First-principles data

r2SCAN+rVV10 gives Ti2PdBi [P-3m1, no. 164] a layer net moment of 2.08 μB per formula unit, a layer thickness between outermost nuclei of 7.03 Å, a layer strain when freed of -0.9 %, a layer spacing in the crystal of 9.67 Å and a shortest contact between layers of 3.84 Å.
HSE06 predicts that a pair made of lanthanum incorporated on the calcium sublattice and lanthanum incorporated on the calcium sublattice in CaF2 (calcium difluoride) [Fm-3m, no. 225] has a binding energy (positive if they attract) (La_Ca(+1) + La_Ca(+1) → La_Ca–La_Ca(+2)) of -0.56 eV, a binding energy (positive if they attract) (La_Ca(0) + La_Ca(+1) → La_Ca–La_Ca(+1)) of 0.40 eV and a binding energy (positive if they attract) (La_Ca(0) + La_Ca(0) → La_Ca–La_Ca(0)) of 1.02 eV.
r2SCAN+rVV10 predicts that BaMg2Bi2(101) [I4/mmm, no. 139] (top layer Bi, then Mg, from the bulk band edges) has an ionization energy of 4.33 eV.
r2SCAN gives La2NbO5(321) [I4/m, no. 87] (top layer O, then O and LaNbO) a filled surface states above valence top of 2.09 eV and a tensile surface stress averaged over directions of 1.0 N/m.
HSE06 gives a native oxygen interstitial in ZrMo2O8 (zirconium(IV) molybdate) [C2/m, no. 12] a transition level above valence band (+1/0) of 1.63 eV, a transition level below conduction band (+1/0) of 2.80 eV, a transition level above valence band (0/-2) of 2.80 eV and a transition level below conduction band (0/-2) of 1.63 eV.
r2SCAN+rVV10 with HSE06 band edges gives a missing zinc atom in Ba2ZnSb2 [Ibam, no. 72] (growth conditions most conducive to defect formation) a formation energy with Fermi level in mid gap of 0.30 eV.
r2SCAN with HSE06 band edges gives a missing sulfur atom in ordered BeSe0.5S0.5 [I-42d, no. 122] (remark: further charges may be stable) a unpaired electrons (charge +2) of 0.00, a unpaired electrons (charge +1) of 1 and a unpaired electrons (charge 0) of 0.00.
r2SCAN+rVV10 gives CaCeBr6 [C2/m, no. 12] a layer spacing in the crystal of 5.81 Å and a shortest contact between layers of 3.89 Å.